Computed values

## HfRh (space group Pm-3m)
HSE06 results
DOS within ~0.4 eV of E_F: 0.603 states/eV per atom

## B1 tantalum(IV) carbide
AM05 results
DOS within ~0.4 eV of E_F: 0.316 states/eV per atom